Q: What does HSE06-D3(BJ)//r2SCAN+rVV10 give for the etch step (*Si)2(*SiCl)SiCl → the surface without it + SiCl2(g) (SiCl2 leaving, with its neighbour's Cl; biaxially strained by -2%) on Si(100)-(2×1), with one Cl on each dimer atom (1.14 nm² cell) (remark: for the first to leave a perfect terrace; its k-points omit Γ, so the gap may be too wide)?
A: The calculated Eg (thin slab with surface states, after the step, any gaseous product desorbed) is 1.32 eV, the top of the slab's occupied states relative to vacuum at the end of the step, with any evolved gas removed is -6.28 eV and the lowest unoccupied eigenvalue of the reacted slab, referenced to the vacuum level, with no gas-phase products present is -4.96 eV.

Task: estimate the HSE06-D3(BJ)//r2SCAN+rVV10 result for the etch step (*N)2(*NH)SiBr + HF(g) + H2O(g) → (*N)2(*NH)SiF + HBr(g) + H2O(g) (HF replacing Br, with H2O as the proton's relay) on β-Si3N4(0001) with 6.0 NH2 and 6.0 NH per nm² (1.50 nm² cell) (remark: the saddle covers only part of the step).
Answer: calculated energy gap Eg of the thin slab with its surface states at the transition state 3.78 eV